Calculated properties

hydroxylated (-111) surface of monoclinic HfO2 with 2.3 terminal and 2.3 bridging OH groups per nm², surface Hf atom (bonded to 6 O, and to Br of the adsorbate; 1.6 Å below the adsorbate-free surface's top heavy atom; one of 3 alike) beside intact adsorbed HfBr4, adsorbate coverage of 0.76 per nm² by HSE06 ΔSCF on r²SCAN+rVV10 geometries (remark: its lab check passed, but had no case like this; at best metastable, as a reacted form is lower; a bond of the surface opens; less sure for a transition metal in a compound) => core-level Hf 4f7/2 binding-energy shift (relative to the substrate's own line) 0.14 eV
α-cristobalite SiO2(101) slab with single (Q3) silanols at a coverage of 4.9 nm⁻², Hf atom (in C6H17HfN2; bonded to H and 2 N, and to 2 O of the surface) of the adsorbed product of the step O-Hf(NEtMe)3* + H2 → O-HfH(NEtMe)2* + HNEtMe (earlier: Hf(NEtMe)4 binds at O-H and loses NEtMe as HNEtMe), adsorbate coverage of 0.61 per nm² by PBEsol ΔSCF on r²SCAN+rVV10 geometries (remark: not checked against measurements; the product may have lower forms; less sure for a transition metal in a compound) => core-level Hf 4f7/2 binding-energy shift (relative to Hf bonded to 4 N in gaseous Hf(NEtMe)4) 0.80 eV
β-Si3N4(0001) with 6.0 NH2 and 6.0 NH per nm², Hf atom (in C7H13HfN2; bonded to 2 N and 5 C, and to N of the surface) of the adsorbed product of the step N-Hf(C5H5)(NMe2)2* + NH3 → N-Hf(C5H5)(NH2)(NMe2)* + HNMe2 (earlier: HfCp(NMe2)3 binds at N-H and loses NMe2 as HNMe2), coverage 0.67 per nm² by PBEsol ΔSCF on r²SCAN+rVV10 geometries (remark: not checked against measurements; the product may have lower forms; less sure for a transition metal in a compound) => core-level Hf 4f7/2 binding-energy shift (relative to Hf bonded to 3 N and 5 C in gaseous HfCp(NMe2)3) -0.92 eV